Calculated properties

Q: What does DFT (PBE) give for an In₂GaAlN₄(11-20) slab [P3m1] (5.1-Å-thick slab)?
A: The mean distance to the nearest neighbour is 1.966 Å, the distance between the film's outermost nuclei is 3.800 Å and the shortest distance between two atoms is 1.813 Å.